Simulation summary

orthorhombic TiCoNiAl (Pmmm) | EAM (force field) | lowest Γ-point phonon frequency excluding acoustic modes (imaginary reported as negative) -64.70 cm-1
hexagonal Ti2S (P63/mmc), cell parameters taken from Hf2S | PET-OMAD-S (machine-learned potential) | lowest Γ-point phonon frequency excluding acoustic modes (imaginary reported as negative) 88.20 cm-1
rhombohedral ordered In0.6Ga0.4As0.4P0.6 (R3m) | r2SCAN | lowest Γ-point phonon frequency excluding acoustic modes (imaginary reported as negative) 37.31 cm-1 | directionally averaged lattice thermal conductivity κL at room temperature 17.73 W m⁻¹ K⁻¹ | κ_lat ⊥ c at room temperature 19.65 W m⁻¹ K⁻¹ | orientation-averaged phonon thermal conductivity at room temperature for isotopically pure material 17.87 W m⁻¹ K⁻¹
cubic LaYCuZn (F-43m), cell parameters taken from LaYAgZn | r2SCAN | lowest Γ-point phonon frequency excluding acoustic modes (imaginary reported as negative) 57.64 cm-1
tetragonal NiCu4 (I4/m) | HSE06 | lowest Γ-point phonon frequency excluding acoustic modes (imaginary reported as negative) 154.7 cm-1
tetragonal BaScSiF (P4/nmm), -0.75% biaxial strain parallel to (100) | MACE-MPA-0 (machine-learned potential) | lowest Γ-point phonon frequency excluding acoustic modes (imaginary reported as negative) 60.33 cm-1
trigonal ordered In0.5Ga0.5As0.75Sb0.25 (P3m1), [1-100] axis strained uniaxially by +0.8% | r2SCAN | lowest Γ-point phonon frequency excluding acoustic modes (imaginary reported as negative) 30.75 cm-1
triclinic TeICl (P1) | r²SCAN+D3(BJ) | lowest Γ-point phonon frequency excluding acoustic modes (imaginary reported as negative) 21.64 cm-1
MgPdCuGa (F-43m) | GAM | lowest Γ-point phonon frequency excluding acoustic modes (imaginary reported as negative) 140.6 cm-1
hexagonal ScAgGa (P-6m2) | PET-MAD-S 1.6 (machine-learned potential) | lowest Γ-point phonon frequency excluding acoustic modes (imaginary reported as negative) 74.86 cm-1
rhombohedral Mg2CdHg4S7 (R3m) | PBEsol | lowest Γ-point phonon frequency excluding acoustic modes (imaginary reported as negative) 16.95 cm-1
tetragonal Rh2CdIn (P4/mmm) | r2SCAN | lowest Γ-point phonon frequency excluding acoustic modes (imaginary reported as negative) 130.9 cm-1